Simulation summary

| Compound | Space group | Theory | Volume [A^3/atom] |
|---|---|---|---|
| InGaAsSb | Cc | r2SCAN meta-GGA | 29 |
| Y2CuGa | Fm-3m | DFT-LDA | 20 |